DFT results

Calculations on MnRbCs₂O₄ (Imm2) with GAM yield a net magnetic moment of 0.25 μB/atom.

With r2SCAN, we obtain for ordered LaNiGe₀.₅Si₀.₅ (P6̄m2) a lattice constant a of 4.083 Å and a lattice constant c of 8.698 Å.

With BLYP, we obtain for the neutral platinum vacancy (V_{Pt}) (site 1 of 3) in Ga₃AgPt₄Ca₂ (P4̄m2) (cell size N_atoms = 30) a density of states within about 0.4 eV of the Fermi level of 0.398 states/eV per atom.

With PBEsol, we obtain for OsCs₂O₂F₄ (C2/m) a formation energy of -2.08 eV/atom.

With PBEsol, we obtain for cadmium replacing scandium (Cd_{Sc}) in ordered Sc₀.₂₅In₀.₅Ga₀.₂₅N (Cm) (1 out of 4) a calculated widest gap near the Fermi level of 0.935 eV and a calculated gap between filled and empty levels of 0.000 eV.

With r2SCAN, we obtain for Hf substituting for Sc (11-fold site) in Sc6RuTe2 (P31m) (1 in 18) a substitution energy of 0.77 eV.

Calculations on the (100) facet of marcasite-type RuN₂ (thickness t = 10.2 Å) with HSEsol+SOC (remark: doubtful: it includes the strain energy of another functional's geometry) yield a surface energy of 2.85 J/m2.

Calculations on the (001) facet of Al₃Y₂Si₂ (C2/m) (thickness t = 19.3 Å) with r2SCAN+SOC yield a work function of 3.75 eV.

Calculations on zinc replacing palladium (Zn_{Pd}) in AgPd₂Sc₂ (P4/mbm) (1 out of 12) with HSE06 yield a substitution energy of 1.29 eV.

With BEEF-vdW, we obtain for neutral antisite iridium on the titanium sublattice (Ir_{Ti}) in Ir₂Ti₂La (I4/mmm) (cell size N_atoms = 25) a density of states within about 0.4 eV of the Fermi level of 0.860 states/eV per atom.

With PBEsol, we obtain for Ru₅WSi₄ (P4/mmm) a density of states within about 0.4 eV of the Fermi level of 0.315 states/eV per atom.

With r2SCAN, we obtain for ZnFeHf₄ (P4/mmm) (remark: doubtful: a missing or small moment may come from starting with too little spin, or none) a density of states within about 0.4 eV of the Fermi level of 0.679 states/eV per atom, a shear modulus (Hill average) of 65.59 GPa, a Young's modulus (Hill average) of 168.4 GPa, an elastic constant C11 of 239.2 GPa, an elastic constant C12 of 61.43 GPa and an elastic constant C13 of 98.69 GPa.